## monoclinic niobium tungsten silicide (NbWSi4) (C2/m), biaxial ε∥ = +0.75%, (100) plane
PBE results
density of states within about 0.2 eV of the Fermi energy: 0.266 states/eV per atom
elastic strain energy: 1.912 meV per atom
average in-plane stress (σxx + σyy)/2 (tensile > 0): 3.058 GPa

## tetragonal zirconium titanium cobalt silicide (ZrTiCoSi2) (I-4m2)
LDA results
density of states within about 0.2 eV of the Fermi energy: 1.213 states/eV per atom
highest spin magnetic moment among all atomic sites: 0.001 μB

## orthorhombic intermetallic Mo2Re (Fmmm), biaxial ε∥ = -2%, (001) plane
PBEsol results
density of states within about 0.2 eV of the Fermi energy: 0.856 states/eV per atom
mean Fermi speed: 6.676 10⁵ m/s
elastic strain energy: 20.31 meV per atom
average in-plane stress (σxx + σyy)/2 (tensile > 0): -10.94 GPa

## trigonal Cd2OTe (P3m1)
PBE results
density of states within about 0.2 eV of the Fermi energy: 0.254 states/eV per atom

## orthorhombic tungsten molybdenum oxide (WMoO6) (Amm2), biaxial ε∥ = -1.5%, (001) plane
rev-vdW-DF2 results
maximum distance from W to its first-shell neighbors: 1.927 Å
strain component in the direction normal to (001): 2.321 %

## Co3Ni4Cu (P3m1), -3% biaxial strain in the (10-10) plane
PBEsol results
calculated bandgap: 0.0 eV

## Si
PBE results
mass density: 2.279 g/cm³
average nearest-neighbor distance ⟨dNN⟩: 2.369 Å
lattice constant a: 5.470 Å
mean bond length between the Si site and its 4 nearest neighbours: 2.369 Å
lab value: density = 2.33 g/cm³ (cubic, 298 K), a = 5.43 Å (face-centred cubic)

## monoclinic Na2Mn3Te3O16 (C2)
PBE+U results
heat of formation: -1.5 eV atom⁻¹